formula, symmetry, case, functional, remark, result
Ba2IrO3, Immm, "(010) surface, 8.0 Å film", r2SCAN+D3(BJ), -, calculated energy gap 0.00 eV
(010)-oriented Al₂Cu surface, "P2₁/m, monoclinic", 5.6-Å-thick slab, DFT (PBEsol), -, surface formation energy 1.15 J/m²
(112̄0)-oriented Sc₂Zr₃Zn₂ surface, "R3m, rhombohedral", 11.9-Å-thick slab, BEEF-vdW, -, workfunction 3.92 eV
CdSn₅Se₆, "C2/m, monoclinic", "point defect Se_Sn× (site 3 of 3), supercell size: 36 atoms, reference: pure elements", r2SCAN+rVV10, -, defect formation enthalpy ΔH_f 1.13 eV
Ta₂Pt₄Ni₃, -, "(001)-oriented slab, ~8 Å thick, indexed on the ordered crystal's axes", DFT (PBEsol), -, calculated energy gap 0.00 eV
Ca₃Pt₂Rh₂Ge₄, "Immm, orthorhombic", "point defect Rh_Ge× (3-fold site), supercell size: 33 atoms, reference: pure elements", DFT (PBEsol), -, defect formation enthalpy ΔH_f 1.06 eV
Sr₂AgAuO₄, "C2/m, monoclinic", "point defect Oᵢ×, supercell size: 24 atoms, reference: pure elements", MS0, doubtful: it includes the strain energy of another functional's geometry, defect formation enthalpy ΔH_f 0.62 eV
Si₈Ge₅CSn₂, "Pm, monoclinic", -, DFT (r2SCAN), -, average volume per atom 21.1 A^3/atom
(112̄0)-oriented BaPtAl₂ surface, "R3m, rhombohedral", 6.5-Å-thick slab, hybrid DFT (HSE06), doubtful: it includes the strain energy of another functional's geometry, surface formation energy 0.88 J/m²
(101̄0)-oriented MgCuSb surface, "P6₃mc, hexagonal", 3.7-Å-thick slab, MS0, doubtful: it includes the strain energy of another functional's geometry, surface formation energy 0.87 J/m²
Zr₃VTe₈, "R3̄m, rhombohedral", "nanosheet, 1-layer", DFT (r2SCAN), -, workfunction 5.28 eV
(0001)-oriented Sc₄Co₂Au surface, "R3̄m, rhombohedral", 7.1-Å-thick slab, hybrid DFT (HSE06), -, density of states within about 0.2 eV of the Fermi energy 0.527 states/eV per atom